DFT-PBEsol gives 4H-elemental silicon [P6₃/mmc] a calculated minimum direct energy gap of 1.202 eV. As measured, Si (diamond, Fd-3m) has a smallest direct gap of 3.4 eV (approximate).
GW (G0W0@PBE) predicts that trigonal GaAlN₂ [P3m1] (P3m1 atomic arrangement with 33% mixed pairs) has a calculated band gap E_g of 3.9 eV.
DFT-PBE gives hexagonal CaCdLi₁₀ [P6/mmm] a ΔE_f of 0.0 eV atom⁻¹.
PBE+D3(BJ) predicts that NbW2MoS8 [Imm2] (-4.5% uniaxial strain along [001]) has a cell volume per atom of 17 Å³ per atom.
GFN1-xTB (tight binding) gives orthorhombic Ga₄AlAs₅ [Imm2] (under uniaxial strain of -1.5% in the [100] direction) a strain energy of 1.298 meV atom⁻¹ and a σ_uniaxial (tensile > 0) of -1.217 GPa.
SCAN predicts that tetragonal AlInN₂ [P4̄m2] (in the ScInN₂ lattice) has a calculated band gap E_g of 0.8 eV. Experiment gives Al0.5In0.5N (alloy, wurtzite, P63mc) an optical gap of 2.56 eV (film, sputtered on sapphire, degenerate n-type 10^20-10^21 cm-3, Burstein-Moss shifted).
DFT-PBE gives orthorhombic LaNiGeSi [Pnma] a ΔE_f of -0.7 eV atom⁻¹.
PET-OMat-S (machine-learned potential) predicts that trigonal WMo₃N₄ [P3̄m1] (+4.5% (0001) biaxial strain) has a cell volume per atom of 11 Å³ per atom.